Calculated properties

Formula; Symmetry; Method; Incompressibility [GPa]; observed
intermetallic LaTiPt2Ga; I-4m2, tetragonal; PET-MAD-S 1.6 (machine-learned potential); 120; -
half-Heusler HfRhAs; F-43m; LDA; 178; -
Sr6SnSiO2; Fm-3m, cubic; GGA-PBEsol; 51; -
intermetallic MgScRuCu; F-43m, cubic; GGA-PBEsol; 116; -
intermetallic Mo6RuCu; Pm-3, cubic; MACE-MPA-0 (machine-learned potential); 266; -
cubic GaP; -; PET-OMAD-S (machine-learned potential); 78; bulk modulus 87.4 GPa (zincblende, EXAFS)
K2NaAu3C6 (potassium sodium gold carbide); C2/m, monoclinic; GGA-PBEsol; 41; -
Sc4Zr2In2ON; I4/mmm, tetragonal; GGA-PBEsol; 123; -